formula; symmetry; case; theory; remark; result; observed
Li₂PNO₂; Cmc2₁; -; r2SCAN meta-GGA; -; "computed width of the largest electronic gap close to EF 6.531 eV; computed HOMO-LUMO energy gap ΔEHL 6.531 eV"; -
2H-SiGe; -; -; SevenNet-l3i5 (machine-learned potential); -; formation enthalpy 0.04 eV per atom; -
Ta₂VC₃(010); Immm; d_slab = 6.5 Å; r2SCAN meta-GGA; -; density of states N(E) averaged over approximately EF ± 0.2 eV 0.440 states/eV per atom; -
NbW₃Se₈; Pmm2; Bi atom occupying a W lattice site (site 3 of 3), 1 of 6 replaced; DFT-LDA; doubtful: it includes the strain energy of another functional's geometry; substitution energy E_sub 4.44 eV; -
SrSnS₃; Pnma; Bi atom occupying a Sn lattice site, 1 of 8 replaced; DFT (PBEsol); doubtful; "net spin magnetisation per cell 0.316 μ_B; maximum spin magnetic moment on a single atom 0.031 μ_B"; -
Ge₃Si₃N₈; R3; Sb atom occupying a Ge lattice site, 1 of 6 replaced; PBE+D3; doubtful; net spin magnetisation per cell 0.999 μ_B; -
NiAs; -; (112̄0) surface slab, ca. 7 Å thick, outermost nickel exchanged for chromium; PW91; -; net spin moment 0.73 μ_B/atom; -
hexagonal Na₃Sb; P6₃/mmc; -; DFT (PBEsol); -; "lattice parameter a 5.308 Å; length of lattice vector c 9.437 Å"; a = 5.36, c = 9.5 Å (α, hexagonal)
Ag2Al3; C2/m; (001) surface, 10.0 Å film; RPBE; -; work function 3.92 eV; -
NbW₃S₈; Cm; nanosheet, 1 monolayer; r2SCAN+D3(BJ); -; "⟨dNN⟩ 2.413 Å; thickness between the outermost atoms 3.099 Å; lattice parameter a 6.457 Å"; -
MgNi2Ga; Fm-3m; (110) surface, 8.3 Å film; DFT-LDA; -; density of states N(E) averaged over approximately EF ± 0.2 eV 0.490 states/eV per atom; -
CaBr₂; -; nanosheet; DFT (PBE); -; IP 7.60 eV; -
bct Sn; I4/mmm; (100) surface, 9.9 Å film; LDA (VWN); -; density of states N(E) averaged over approximately EF ± 0.4 eV 0.565 states/eV per atom; -
TiSi(100); Cmmm; d_slab = 14.5 Å; RPBE; doubtful: it includes the strain energy of another functional's geometry; surface energy per unit area 1.39 J/m²; -
Sn2GeSiO8; P-1; -; AM05; -; me* 0.25 m_0; -
β-PdCu(110); -; d_slab = 6.3 Å; r2SCAN meta-GGA; -; surface energy per unit area 1.65 J/m²; -
β-SbO₂(001); -; d_slab = 3.9 Å; DFT (PBEsol); -; work function 6.11 eV; -
In4AlP4Sb; I-4; (100) surface, 9.3 Å film; DFT (PBEsol); -; electron affinity (EA) 3.69 eV; -
HfZrC₂; P4/nmm; neutral C vacancy (next to 1 Hf and 5 Zr), supercell of 32 atoms; DFT (PBEsol); -; "mean outward NN displacement Δr around the defect 0.066 Å; greatest distance moved by any host atom 0.081 Å"; -
L10 IrV(110); -; d_slab = 5.8 Å; DFT (PBEsol); -; work function 4.92 eV; -
GeSb₂Se₂Te₂; -; nanosheet; r2SCAN+rVV10; doubtful; electron affinity (EA) 5.40 eV; -
Ga₃PAs₂(010); Imm2; d_slab = 5.9 Å; DFT (PBEsol); -; "⟨dNN⟩ 2.393 Å; extent of the slab's atomic coordinates along the surface normal 4.438 Å; shortest interatomic distance 2.366 Å"; -
CuZnO₂; P3m1; Y atom occupying a Cu lattice site, 25% Y substitution; r2SCAN meta-GGA; doubtful; density of states N(E) averaged over approximately EF ± 0.4 eV 0.487 states/eV per atom; -
Li₂HCl(101̄0); R3̄m; d_slab = 5.8 Å; r2SCAN meta-GGA; -; surface energy per unit area 0.19 J/m²; -